DFT results

Within PBE0-D3(BJ)//ωB97X-D3(BJ), the gas-phase ligand exchange RuOF4 + AlH3 → RuH(O)F3 + AlH2F (remark: not checked against measurements; a species has a lower, rearranged form) is found to have a reaction enthalpy at 298 K of -218.1 kJ/mol.